First-principles data

With r²SCAN+rVV10, we obtain for BaZnSb2 (I4/mmm) a permittivity at 633 nm (ε1) of 7.3 and a permittivity at 633 nm (ε2) of 5.0.
Calculations on Ga₂BaSiSe₆ (P1, no. 1) with r²SCAN+rVV10 yield a gap slope with pressure of -92.9 meV/GPa, a calculated gap slope with log volume of 3.19 eV, a calculated least direct gap slope with log volume of 2.76 eV and a hydrostatic bulk modulus of 34.3 GPa.
Calculations on Zn₈PdTi₂ (C2/m, no. 12) with r2SCAN yield a states at the Fermi level of 0.38 per eV per atom.
With r2SCAN, we obtain for InCr₈Ta₃ (P3m1, no. 156) an absorption of a small sphere in water (400 to 700 nm) of 8.6 μm²/μm³ and an absorption of a small sphere in water (700 to 1350 nm) of 3.4 μm²/μm³.
With r2SCAN, we obtain for Sr2AlUS6 (P21/c) a volume of 23.2 Å³/atom.
Calculations on AmBi₂O₄I (P4/mmm, no. 123) with r2SCAN yield a volume of 19.1 Å³/atom.
With r2SCAN, we obtain for Ru₂ScSiC (Cmcm, no. 63) an interband ε2 (0.5 eV) of 63, an interband ε2 (0.75 eV) of 36, an interband ε2 (1 eV) of 30, an interband ε2 (1.25 eV) of 21, an interband ε2 (1.5 eV) of 22 and an interband ε2 (2 eV) of 21.
With r2SCAN, we obtain for IrInBaO₆ (P312, no. 149) a resistivity times mean free path along worst axis of 90.7 ×10⁻¹⁶ Ω m².
Calculations on FeV2O6 (P42nm) with r²SCAN+U yield a field gradient Vzz (Fe) of -1.61 ×10²¹ V/m² and a field gradient's asymmetry (Fe) of 0.62.
Calculations on Ir₃CoK₄S₈ (R-3m, no. 166) with r2SCAN yield a mean Bader basin volume (K) of 19.5 Å³, a mean Bader basin volume (Co) of 10.3 Å³, a mean Bader basin volume (Ir) of 16.9 Å³ and a mean Bader basin volume (S) of 21.9 Å³.
With HSE06, we obtain for AlNa₃O₃ (P2₁/c, no. 14) a calculated least direct gap of 4.52 eV and a calculated band gap with spin-orbit coupling of 4.47 eV.
With r²SCAN+U+rVV10, we obtain for Cs2MnSnBr6 (Fm-3m) a mean Bader charge (Cs) of 0.87 e, a mean Bader charge (Mn) of 1.35 e, a mean Bader charge (Sn) of 1.22 e and a mean Bader charge (Br) of -0.72 e.
With r²SCAN+U shifted to the HSE06 gap, we obtain for AuNiF₆ (C2/c, no. 15) a refractive index at 589 nm (at 38° from a) of 2.10, a refractive index at 589 nm (along b) of 2.19 and a refractive index at 589 nm (at 35° from c) of 2.51.
With r²SCAN+rVV10, we obtain for Cu₂AgCsI₄ (I222, no. 23) a nearest neighbours (Cu–I) of 2.44 Å, a nearest neighbours (Ag–I) of 2.85 Å and a nearest neighbours (Cs–I) of 3.81 Å.
Calculations on AuPd₃O₆ (Cmmm, no. 65) with r2SCAN yield a colour CIELAB (L*) of 71, a colour CIELAB (a*) of -1, a colour CIELAB (b*) of 1 and a colour CIELAB (C*) of 2.
Calculations on Zn₆CuRhSr₂ (Fm-3m, no. 225) with r2SCAN yield a states at the Fermi level of 0.30 per eV per atom.